Computed values

| crystal | space group | theory | remark | energy of formation [eV/atom] |
|---|---|---|---|---|
| Li2Ba2ZrSeS4 | C2/m | optB88-vdW | doubtful: it includes the strain energy of another functional's geometry | -1.93 |
| rhombohedral Zr3Te2Se | No. 155 | HSE06 | - | -1.21 |
| Sn3O2I2 | C2/m | SCAN+rVV10 | doubtful: it includes the strain energy of another functional's geometry | -0.86 |
| rhombohedral Ir3Te8 | No. 148 | mBEEF | - | -0.30 |
| trigonal In3GaB2As6 | No. 156 | PBEsol | - | 0.12 |
| VSb4 | C2/c | PET-OMat-S (machine-learned potential) | - | 0.08 |
| tetragonal Sr2MgAg | No. 99 | rVV10 | - | -0.13 |
| orthorhombic BaCdAg2Zn | No. 22 | r²SCAN+SOC | - | -0.19 |
| CsK3H4O4 | P1 | r2SCAN | - | -1.41 |
| rhombohedral Ba2IrNi | No. 160 | r²SCAN+rVV10 | - | -0.16 |
| Sb2STeSe | P2/m | r²SCAN+D4 | - | -0.25 |
| tetragonal Cs2Cd2F4BrCl | No. 107 | PBEsol | - | -2.06 |
| monoclinic In2Al2P3Sb | No. 8 | r2SCAN | - | -0.44 |
| monoclinic Ca6Se3S2 | No. 12 | PBEsol | - | -1.88 |
| tetragonal KNaCdTe2 | No. 119 | SCAN+rVV10 | - | -0.87 |
| trigonal InGaSTe | No. 164 | LDA | - | -0.35 |